Calculations on an O atom (bonded to 1 In, 1 Ga and 1 Zn; to 2 In, 1 Ga and 1 Zn without the defect; 2.37 Å from the defect) at interstitial H (charge -1; as a hydroxyl; nearest metals In at 2.5 Å, Zn at 2.5 Å, In at 2.8 Å, Ga at 2.9 Å and In at 3.0 Å) in low-density a-InGaZnO4 (ρ = 4.75 g/cm³) with HSE06 on r2SCAN geometries (remark: such values missed their lab check; a learned potential made the glass; metals trap two of the electrons, and in HSE06 such forms are almost never as stable as charge +1) yield a ¹⁷O quadrupole coupling constant (C_Q) of 5.27 MHz.